compound & functional & result \\
\hline
BaMg$_{2}$Bi$_{2}$(0001)/cubic CdSe(110) junction & r²SCAN+rVV10 with HSE06 band edges & VBM of BaMg$_{2}$Bi$_{2}$ relative to CdSe 1.28 eV; CBM of BaMg$_{2}$Bi$_{2}$ relative to CdSe 0.455 eV \\
ScAlN$_{2}$(010) [wurtzite (10-10)]/SiC$_{2}$N$_{4}$(110) junction, fit 2 & r²SCAN+rVV10 with HSE06 band edges & VBM of ScAlN$_{2}$ relative to SiC$_{2}$N$_{4}$ 1.08 eV; CBM of ScAlN$_{2}$ relative to SiC$_{2}$N$_{4}$ -0.277 eV \\